Computed values

Q: What does r2SCAN meta-GGA give for Al1 B1 Li2 S4 in I4̄ (remark: doubtful: it includes the strain energy of another functional's geometry)?
A: The energy of mixing from LiBS2 and LiAlS2 in the I-42d structure is 25.91 meV/atom.